Ag, (1 1 1) facet, 9.6 Å thick layer by r2SCAN meta-GGA => DOS near E_F (about ±0.2 eV) 0.295 states/eV per atom
TaWO4 (space group Cmmm, #65) by DFT-LDA (remark: doubtful: it includes the strain energy of another functional's geometry) => ΔE_f -2.60 eV/atom
rock-salt ZrAs, neutral interstitial oxygen atom (O_i), 32-atom simulation cell by DFT-LDA => DOS near E_F (about ±0.4 eV) 0.539 states/eV per atom
ScZrRu3Ni3 (space group P-4m2, #115) by MS2 => DOS near E_F (about ±0.4 eV) 0.916 states/eV per atom